ωB97M-V/C-PCM//B3LYP-D4 run on Si–Ge bond cleavage in SiH(GeH3)F-GeH3 (a cluster model of SiGe) by OH⁻ in aqueous solution, explicit solvation by 3 further H2O, 1 mol dm⁻³ etchant, by an associative mechanism (remark: this method missed its lab check; rough, as its top isn't a saddle; ωB97M-V's barriers for Ge and SiGe are far above those from measured etch rates) finished: Gibbs energy of activation at 25 °C taken as the largest increase from the reactants or any preceding minimum = 36.3 kJ/mol, log10 k (Eyring, per bond, k in s⁻¹, 25 °C, 1 M etchant) = 6.4
HSE06 on r2SCAN+rVV10 geometries run on layered hexagonal (held flat) GaN with Ca on 16.7% of the cation sites and Hf on 16.7% of the cation sites, stress-free, one quasi-random Ga32Ca8Hf8N48 cell (remark: not checked against measurements) finished: VBM relative to wurtzite, aligned at the anions = 0.19 eV, CBO with respect to the wurtzite phase (anion-aligned, positive if higher than in wurtzite) = 0.06 eV
PBEsol on r2SCAN geometries run on cubic copper (Cu) in #225, Cu-site Ta at the (111) ESF (remark: not checked against measurements) finished: E_seg at the site nearest the fault plane, negative for binding = -0.038 eV
r2SCAN run on orthorhombic Ga8Ag3Y3 in #71, structure optimized with r2SCAN, axes chosen so that c > b > a finished: ballistic conductance per unit area across the (001) plane = 0.235 ×10¹⁵ S/m², ballistic conductance per unit area across the (100) plane = 0.253 ×10¹⁵ S/m², ballistic conductance per unit area across the (010) plane = 0.169 ×10¹⁵ S/m², ballistic conductance per unit area across the (110) plane = 0.243 ×10¹⁵ S/m², ballistic conductance per unit area across the (101) plane = 0.250 ×10¹⁵ S/m², ballistic conductance per unit area across the (011) plane = 0.209 ×10¹⁵ S/m²
transition-state theory on rev-vdW-DF2//r2SCAN+rVV10 (no better than guessing on published processes) run on TiN(111), with a full layer of O in the places of the next N, and H on one O in three versus amorphous SiO2 with 4.1 OH per nm², initial uptake of tetrakis(dimethylamido)zirconium with no inhibitor, precursor at 10 Pa (remark: this method missed its lab check on sticking probabilities; first steps on ideal surfaces, not a film's selectivity; one patch of a glass that a learned potential made; the slab has a lower form; this approach missed its lab check on selectivity; uptake on SiO2 may be too high; uptake on oxidised TiN is rough) finished: log10 of the uptake rate on oxidised TiN over that on SiO2 at 150 °C = 0.0, log10 of the uptake rate on oxidised TiN over that on SiO2 at 250 °C = 0.0, log10 of the uptake rate on oxidised TiN over that on SiO2 at 350 °C = 0.0
r2SCAN+rVV10 run on wurtzite AlN alloyed with La at 8.33% of cation sites, where La-containing and La-free basal cation planes alternate, fully relaxed Al44La4N48 supercell (remark: this method missed its lab check) finished: optical dielectric constant normal to the c-axis = 4.69, ion-clamped dielectric constant parallel to c = 4.77
harmonic transition-state theory on RPBE//rev-vdW-DF2 run on Ir(CH2CHCH2)(a) → Ir(CH2CHCH)(a) + H(a) on the Ir(111) facet finished: log10(k_1/s⁻¹), forward step, T = 200 °C = 0.8, log10(k_1/s⁻¹), forward step, T = 300 °C = 2.8, log10(k_1/s⁻¹), forward step, T = 400 °C = 4.2, log10(k_rev/s⁻¹) at 300 °C, per site at unit coverages = 7.6
optB88-vdW//rev-vdW-DF2 run on the reaction Ru(CH3)Cl(CO)3* + H* → RuCl(CO)3* + CH4* on Al-terminated RuAl(100) (remark: this method puts whole depositions too far uphill) finished: ΔE_r (each adsorbed species calculated separately) = -0.78 eV
scalar-relativistic LDA run on neutral F atom interacting with a neutral Ga atom in vacuum, lowest-energy state found, zero impact parameter, as a function of c.m. collision energy (remark: not checked against measurements) finished: distance of closest approach at 1000 eV = 0.4072 Å, distance of closest approach at 3000 eV = 0.2648 Å
harmonic transition-state theory on rev-vdW-DF2 run on elementary step SiIOCH(CH2N(CH3)2)(CH3)* → SiOCH(CH2N(CH3)2)(CH3)* + I* on the nickel-terminated (100) surface of δ-Ni2Si (lattice parameters b < a < c) (remark: this method missed its lab check on barriers; the saddle is mainly another motion than the bond's breaking) finished: log10(k_1/s⁻¹), forward step, T = 200 °C = 10.7, log10(k_1/s⁻¹), forward step, T = 300 °C = 11.0, log10(k_1/s⁻¹), forward step, T = 400 °C = 11.2, log10(k_rev/s⁻¹) at 300 °C, per site at unit coverages = 7.0
detailed balance with unit sticking on rev-vdW-DF2 run on cyclic CH2CH2CH2CHCH adsorbed on Si-terminated NiSi2(111) (remark: this method missed its lab check on binding energies) finished: log₁₀ of the desorption rate coefficient in s⁻¹ at 200 °C = 6.0, log₁₀ of the desorption rate coefficient in s⁻¹ at 300 °C = 8.1, log₁₀ of the desorption rate coefficient in s⁻¹ at 400 °C = 9.6
r2SCAN run on H interstitial in amorphous InGaZnO4 (cooling rate 270 K/ps), H sitting 1.59 Å from the Ga it is bonded to, first O neighbour of H at 2.41 Å, defect in the -1 charge state (remark: a learned potential made the glass; this method's wavenumbers just missed their lab check) finished: largest harmonic wavenumber of the hydrogen vibrations = 1759 cm-1, Bader charge of H = -0.43 e
PBE0-D3(BJ)//ωB97X-D3(BJ) run on the gas-phase ligand exchange SiBr4 + AlH(CH3)2 → SiHBr3 + Al(CH3)2Br (remark: not checked against measurements) finished: H(TS) − ΣH(isolated starting reactants) at 298 K for step 2 of 2 on the singlet path = -25.2 kJ/mol
transition-state theory on ωB97M-V//r2SCAN+rVV10 with a CCSD(T) cluster correction run on (0001) surface of β-Si3N4 with 6.0 NH2 nm⁻² and 6.0 NH nm⁻², etch step (*N)2(*NH)Si(NH2) + HF(g) + NH3(g) → (*N)2SiF(NH2)···*NH2 + NH3(g) (HF adding across the Si-N back bond (to *NH), with NH3 as the proton's relay), surface unit cell of 1.50 nm² (remark: r2SCAN+rVV10 missed its lab check on barriers; a lower path may exist) finished: log10(k/s⁻¹) from the adsorbed state at 25 °C = -16.3, log10(k/s⁻¹) from the adsorbed state at 250 °C = -4.5, log10(k/s⁻¹) from the adsorbed state at 600 °C = 1.8
r2SCAN run on V_O defect in amorphous Ga2O3, 180-atom cell, configuration 5 (remark: a learned potential made the glass; not checked against measurements) finished: E_mean over all locally relaxed O sites − E_min (lowest found), charge state +2 = 2.20 eV, σ_E over all O sites (q = +2, each only locally relaxed) = 0.85 eV
r2SCAN run on a-In–Ga–Zn–O with cation ratio In:Ga:Zn = 2:1:3, In atom (with a share of the trapped electrons; neighbours O at 2.12, 2.12, 2.17 and 2.21 Å; nearest metal Ga at 2.83 Å; 1.94 Å from the defect) at an O vacancy (charge 0; the missing O was bonded to 1 In, 2 Ga and 1 Zn; nearest metals Ga at 1.5 Å, In at 1.9 Å, Zn at 2.0 Å, Ga at 2.4 Å and In at 3.2 Å) (remark: not checked against measurements; a learned potential made the glass; with the core hole its sign may differ) finished: initial-state contribution to the In 1s binding energy shift from the average over In atoms in the defect-free film = 0.11 eV, initial-state chemical shift of the In 1s XPS binding energy from the same atom's defect-free value = 0.18 eV